{"formula": "Ti₂PtNiAl₂", "sg": "P-6m2", "xc": "EAM (force field)", "bulk modulus B0 [GPa]": 100}
{"formula": "Pb₅S₃SeTe", "sg": "Imm2", "case": "(100) facet, 6.4 Å film", "xc": "PBEsol", "workfunction [eV]": 4.32}
{"formula": "Mg₃CdZn₄S₈", "sg": "P3m1", "xc": "DD-r2SCANH", "computed largest energy gap near the Fermi level [eV]": 3.641, "computed ε(lowest unoccupied) − ε(highest occupied) [eV]": 3.641}
{"formula": "MoO₂Cl₂ (molybdenum dichloride dioxide)", "sg": "Cc", "case": "neutral Moᵢ, 30-atom cell", "xc": "HISS", "remark": "doubtful: the result may have an error that comes from the set-up or the analysis", "largest local magnetic moment (spin contribution) [μB]": 2.036}
{"formula": "ZrSn3Se8", "sg": "P2/m", "case": "sheet, 2 layers", "xc": "HISS", "ionisation energy [eV]": 6.93}
{"formula": "Ba₂Au₂SnAs", "sg": "P-6m2", "xc": "r²SCAN", "E_f [eV per atom]": -0.92}
{"formula": "ZrMo₂Se₄Te₂", "case": "2D sheet", "xc": "SCAN+rVV10", "remark": "doubtful", "workfunction [eV]": 4.90}
{"formula": "Sr₂CaAl₉", "sg": "R-3m", "case": "Ba_{Sr}, 1 in 8", "xc": "TM", "density of states within about 0.4 eV of the Fermi energy [states/eV per atom]": 0.408}
{"formula": "TiIr2Al", "sg": "I4/mmm", "case": "Ag substituting for Ir, 1 in 16", "xc": "PBEsol", "density of states within about 0.4 eV of the Fermi energy [states/eV per atom]": 0.374}
{"formula": "Ti₄Fe₅Al", "sg": "P4/mmm", "xc": "r²SCAN", "density of states within about 0.4 eV of the Fermi energy [states/eV per atom]": 0.479}
{"formula": "Na₃GaI₄", "sg": "I4/mmm", "case": "neutral V_{Na} (site 1 of 2), 32-atom cell", "xc": "PBEsol", "remark": "doubtful: the moment doesn't fit the electron count, so bands are partly filled on this k-mesh", "net spin magnetic moment per cell [μB]": 0.539, "largest local magnetic moment (spin contribution) [μB]": 0.044}
{"formula": "AlN (aluminum nitride)", "sg": "P4₂/mnm", "case": "Ga_{Al}, 1 in 32", "xc": "PET-MAD-S 1.6 (machine-learned potential)", "substitution energy [eV]": 1.99}
{"formula": "Ag5Al3", "sg": "C2/m", "case": "(100) surface, 4.6 Å film", "xc": "PET-OMat-S (machine-learned potential)", "γ_surf [J m⁻²]": 0.75}
{"formula": "Co₂CrS₄", "sg": "P-42m", "xc": "rVV10", "c13 [GPa]": 20.15, "c33 [GPa]": 31.33, "c44 [GPa]": 5.32, "highest Gamma-point phonon wavenumber of the calculated cell [cm^-1]": 465.6, "largest local magnetic moment (spin contribution) [μB]": 0.750, "isotropic Poisson ratio (VRH)": 0.315}
{"formula": "Y5NiAu4", "sg": "P4/mmm", "case": "(101) surface, 13.8 Å film", "xc": "HSE06", "workfunction [eV]": 3.45}
{"formula": "Co₂ZnGe", "sg": "P4/mmm", "case": "(110) facet, 6.0 Å film", "xc": "v2-sregTM", "density of states within about 0.2 eV of the Fermi energy [states/eV per atom]": 0.907}
{"formula": "Ca2Pt2Cd", "case": "(010) film, about 9 Å thick, with Pd for the outermost Pt", "xc": "PBEsol", "workfunction [eV]": 3.36}
{"formula": "D022 VAl3", "case": "Bi atom occupying an Al lattice site (site 1 of 2), on 1 of 27 sublattice sites", "xc": "PBEsol", "substitution energy [eV]": 2.91}
{"formula": "Ni₅Al", "sg": "Cmmm", "case": "Ga_{Al}, 1 in 6", "xc": "r²SCAN", "remark": "doubtful: it includes the strain energy of another functional's geometry", "substitution energy [eV]": 0.59}
{"formula": "TaCr₂", "sg": "Fd-3m", "case": "Au_{Ta}, 1 in 8", "xc": "MACE-MPA-0 (machine-learned potential)", "substitution energy [eV]": 1.22}
{"formula": "YHBrI", "case": "neutral V_{Y} in a sheet, 36-atom cell, from the pure elements", "xc": "HSE06", "formation energy [eV]": 10.08}
{"formula": "MgHf₃N", "sg": "Cmcm", "xc": "HSE06", "density of states within about 0.2 eV of the Fermi energy [states/eV per atom]": 0.432}
{"formula": "G-phase Ti₆Co₇Al₁₆", "case": "neutral Co_{Ti}, 29-atom cell, from the pure elements", "xc": "PBEsol", "formation energy [eV]": 0.28}
{"formula": "Sr₃In₂As₄", "sg": "C2/m", "case": "(110) facet, 12.1 Å film", "xc": "GW (G0W0 from r2SCAN)", "computed minimum direct energy gap [eV]": 1.829}